{"compound": "tetragonal Fe2BaSe4(101) surface", "space_group": "I4/m", "system": "d_slab = 4.3 Å", "method": "PBEsol+DMFT", "remark": "not the ground state", "largest lasting magnetic moment of any d shell in the paramagnetic regime [μ_B]": 1.925, "largest unscreened (instantaneous) d-shell local moment [μ_B]": 2.392}
{"compound": "Sc3Ir2Co", "space_group": "P-3m1", "system": "(10-10) surface, 7.7 Å film", "method": "PBEsol+DMFT", "largest lasting magnetic moment of any d shell in the paramagnetic regime [μ_B]": 0.640, "largest unscreened (instantaneous) d-shell local moment [μ_B]": 1.504, "quasiparticle mass enhancement": 1.399}
{"compound": "tetragonal Ni3PdPtFe5", "space_group": "P4mm", "method": "PBEsol+DMFT", "largest lasting magnetic moment of any d shell in the paramagnetic regime [μ_B]": 2.506, "largest unscreened (instantaneous) d-shell local moment [μ_B]": 2.754}
{"compound": "Ca2IrRhO6", "space_group": "C2/m", "method": "PBEsol+DMFT", "largest lasting magnetic moment of any d shell in the paramagnetic regime [μ_B]": 0.062, "largest unscreened (instantaneous) d-shell local moment [μ_B]": 1.141, "quasiparticle mass enhancement": 1.011}
{"compound": "orthorhombic GaNi2Y2(100) surface", "space_group": "Immm", "system": "d_slab = 4.1 Å", "method": "PBEsol+DMFT", "largest lasting magnetic moment of any d shell in the paramagnetic regime [μ_B]": 0.073, "largest unscreened (instantaneous) d-shell local moment [μ_B]": 1.001, "quasiparticle mass enhancement": 1.097}
{"compound": "NiO", "space_group": "R-3m", "system": "S substituting for O, 1 in 14", "method": "PBEsol+DMFT", "largest lasting magnetic moment of any d shell in the paramagnetic regime [μ_B]": 1.878, "largest unscreened (instantaneous) d-shell local moment [μ_B]": 1.908}
{"compound": "La2RuFeSi4", "space_group": "Amm2", "method": "PBEsol+DMFT", "largest lasting magnetic moment of any d shell in the paramagnetic regime [μ_B]": 0.412, "largest unscreened (instantaneous) d-shell local moment [μ_B]": 1.750, "quasiparticle mass enhancement": 1.248}
{"compound": "cubic Mn2TaSi", "space_group": "Fm-3m", "system": "point defect Va_Si^×, 32 atoms per supercell", "method": "PBEsol+DMFT", "largest lasting magnetic moment of any d shell in the paramagnetic regime [μ_B]": 1.125, "largest unscreened (instantaneous) d-shell local moment [μ_B]": 2.160}
{"compound": "tetragonal Ni2NdP2", "space_group": "I4/mmm", "method": "PBEsol+DMFT", "largest lasting magnetic moment of any d shell in the paramagnetic regime [μ_B]": 0.000, "largest unscreened (instantaneous) d-shell local moment [μ_B]": 0.973, "quasiparticle mass enhancement": 1.162}
{"compound": "trigonal SnIn2Rh2(10-10) surface", "space_group": "P-3m1", "system": "d_slab = 3.8 Å", "method": "PBEsol+DMFT", "largest lasting magnetic moment of any d shell in the paramagnetic regime [μ_B]": 0.054, "largest unscreened (instantaneous) d-shell local moment [μ_B]": 1.138, "quasiparticle mass enhancement": 1.095}
{"compound": "orthorhombic TiTa4C5", "space_group": "Immm", "method": "PBEsol+DMFT", "largest lasting magnetic moment of any d shell in the paramagnetic regime [μ_B]": 0.055, "largest unscreened (instantaneous) d-shell local moment [μ_B]": 1.512, "quasiparticle mass enhancement": 1.019}
{"compound": "trigonal MnKSbI6", "space_group": "P312", "method": "PBEsol+DMFT", "largest lasting magnetic moment of any d shell in the paramagnetic regime [μ_B]": 4.847, "largest unscreened (instantaneous) d-shell local moment [μ_B]": 4.862}
{"compound": "tetragonal Fe2SrPAs", "space_group": "I4mm", "system": "point defect Va_Sr^×, 25 atoms per supercell", "method": "PBEsol+DMFT", "largest lasting magnetic moment of any d shell in the paramagnetic regime [μ_B]": 0.341, "largest unscreened (instantaneous) d-shell local moment [μ_B]": 1.766}
{"compound": "cubic InNbTi2", "space_group": "Fm-3m", "method": "PBEsol+DMFT", "largest lasting magnetic moment of any d shell in the paramagnetic regime [μ_B]": 0.146, "largest unscreened (instantaneous) d-shell local moment [μ_B]": 1.696, "quasiparticle mass enhancement": 1.177}
{"compound": "orthorhombic VSe2", "space_group": "Cmce", "system": "ultrathin sheet, 2 layers thick", "method": "PBEsol+DMFT", "largest lasting magnetic moment of any d shell in the paramagnetic regime [μ_B]": 0.663, "largest unscreened (instantaneous) d-shell local moment [μ_B]": 1.888, "quasiparticle mass enhancement": 1.720}
{"compound": "SrPdMnGe2", "space_group": "I-4m2", "method": "PBEsol+DMFT", "largest lasting magnetic moment of any d shell in the paramagnetic regime [μ_B]": 2.997, "largest unscreened (instantaneous) d-shell local moment [μ_B]": 3.286}
{"compound": "MgNi4Sb", "space_group": "F-43m", "system": "In substituting for Mg, 1 in 4", "method": "PBEsol+DMFT", "largest lasting magnetic moment of any d shell in the paramagnetic regime [μ_B]": 0.142, "largest unscreened (instantaneous) d-shell local moment [μ_B]": 0.997}
{"compound": "L12 Fe3Ge", "system": "point defect Si_Fe, 1 out of 24", "method": "PBEsol+DMFT", "largest lasting magnetic moment of any d shell in the paramagnetic regime [μ_B]": 2.217, "largest unscreened (instantaneous) d-shell local moment [μ_B]": 2.526}
{"compound": "alpha-TeO2", "system": "point defect Pd_Te, 1 out of 8", "method": "PBEsol+DMFT", "largest lasting magnetic moment of any d shell in the paramagnetic regime [μ_B]": 0.039, "largest unscreened (instantaneous) d-shell local moment [μ_B]": 1.112}
{"compound": "trigonal VMo2Se2Te4", "space_group": "P3m1", "system": "point defect Se_Te^× (site 1 of 4), 36 atoms per supercell", "method": "PBEsol+DMFT", "largest lasting magnetic moment of any d shell in the paramagnetic regime [μ_B]": 0.728, "largest unscreened (instantaneous) d-shell local moment [μ_B]": 1.913}
{"compound": "cubic Ti4N", "space_group": "Pm-3m", "system": "point defect F_N, F doping level: 12.5%", "method": "PBEsol+DMFT", "largest lasting magnetic moment of any d shell in the paramagnetic regime [μ_B]": 0.326, "largest unscreened (instantaneous) d-shell local moment [μ_B]": 1.711}
{"compound": "rhombohedral VZr2Se6", "space_group": "R-3", "system": "ultrathin sheet, 1L nanosheet", "method": "PBEsol+DMFT", "largest lasting magnetic moment of any d shell in the paramagnetic regime [μ_B]": 1.311, "largest unscreened (instantaneous) d-shell local moment [μ_B]": 2.038, "quasiparticle mass enhancement": 2.153}
{"compound": "MoTe2", "space_group": "P-6m2", "system": "sheet, 1 layer", "method": "PBEsol+DMFT", "largest lasting magnetic moment of any d shell in the paramagnetic regime [μ_B]": 0.000, "largest unscreened (instantaneous) d-shell local moment [μ_B]": 1.783}
{"compound": "tetragonal Ni2Pd9Te", "space_group": "P4/mmm", "system": "point defect Va_Pd^× (site 4 of 4), 24 atoms per supercell", "method": "PBEsol+DMFT", "largest lasting magnetic moment of any d shell in the paramagnetic regime [μ_B]": 0.807, "largest unscreened (instantaneous) d-shell local moment [μ_B]": 1.056}